Simulation summary

When the Pd_Si defect in 4H-SiC [P6₃mc] (4H polytype, charge +1, spin 1/2, on the hexagonal site of Si, about C3v symmetry, nucleus: C with 4 Si at 1.88 to 1.89 Å, 6.36 Å from the atom with the most spin, mean of 3 alike) is calculated with HSE, the isotropic ¹³C hyperfine coupling constant is 7.82 MHz, the dipolar ¹³C hyperfine coupling constant T (A∥ = a_iso + 2T) is 1.30 MHz, the atomic spin population (Voronoi partitioning) is 0.013 electrons, the PAW-sphere s spin population of the atom is 0.001 electrons and the Np↑ − Np↓ in the atom's PAW sphere is 0.006 electrons.

We ran DD-PBE0 on HSE06 geometries on W on C's site in C [Fd-3m] (charge -1, spin 1/2, about D2d symmetry, nucleus: C with 3 C at 1.50 Å and 1 W at 1.86 Å, 1.86 Å from the atom with the most spin, mean of 4 alike) and found that its isotropic ¹³C hyperfine coupling constant is -13.6 MHz, its dipolar ¹³C hyperfine coupling constant T (A∥ = a_iso + 2T) is 0.60 MHz and its atomic spin population (Voronoi partitioning) is 0.026 electrons.